Simulation summary

At the PBEsol + defect scattering theory level, rhodium silicide (RhSi) in Pnma, no. 62 (remark: not checked against measurements; this defect holds the excess only below a site fraction of about 1e-10 at 400 °C; only the initial slope, as a whole at.% may add far less) shows a vacancy resistivity per at.% of Rh in excess of stoichiometry, dilute limit, for vacant Si sites of 574 uOhm cm.